Simulation summary

pentatungsten trisilicide (I4/mcm, No. 140), O at a vacancy of W near W on Si's site, replacing one 8h Si atom by DFT (r2SCAN) => distance from the O defect atom to the nearest W site of the perfect lattice 1.29 angstrom